Task: estimate the harmonic transition-state theory on optB88-vdW//rev-vdW-DF2 result for the reaction Ni(CH3CH(CH3)NCHCHNC(CH3)CH3)(iPr-dad)* → Ni(iPr-dad)* + CH3CH(CH3)NCHCHNC(CH3)CH3* on Ni/Si-terminated NiSi(111) (iPr-dad: 1,4-diisopropyl-1,4-diazabutadiene) (remark: the same calculation in rev-vdW-DF2 missed its lab check on barriers; the surface itself rearranges; close to its periodic image, so may depend on the cell's size; the barrier may be far too high, as the path may not begin at the reactant's lowest pose; no saddle was found on the path).
Answer: log10 of the site-normalized backward rate constant in s⁻¹ at unit coverages, 300 °C -6.6